Simulation summary

hybrid DFT (HSE06) predicts that Na2Mg3F8 (Cmcm) has a theoretical energy gap of 8.50 eV.